compound	case	method	remark	standard deviation of per-atom In 1s binding-energy shifts in the initial-state approximation [eV]	most negative In 1s core-level binding-energy shift from the average (initial-state approximation) [eV]	initial-state EB,max − ⟨EB⟩ for the In 1s level of these atoms [eV]
In-Ga-O in the amorphous phase (In:Ga at. ratio 1:2)	24 In atoms, quenched structure 5, no defects	r2SCAN	not checked against measurements; a learned potential made the glass	0.25	-0.71	0.43